Computed values

crystal  space group  case  theory  result
Cu2HgSiTe3S  Cm  interstitial Ni  r2SCAN+rVV10, against HSE06's band edges  defect's donor level, below the conduction-band bottom 0.73 eV; defect's deepest level, from the nearer band edge 0.06 eV
LaCrO3  R-3c  -  DFT-r2SCAN  elongation of the equilibrium shape 1; flatness of the equilibrium shape 1.035; share of the equilibrium shape on its main form of face 48 %; mean surface energy of the equilibrium shape 1.50 J/m²; formation energy of a 5 nm particle -3.042 eV per atom; sphericity of the equilibrium shape 0.92
Co2B  I4/mcm  (211) slab  the study of adsorption in BEEF-vdW (on RPBE's structures)  spread of the adsorption energy of O over BEEF-vdW's ensemble 0.22 eV
ZnBeTe2  P-4m2  -  DFT-r2SCAN  net moment 0.00 μB per atom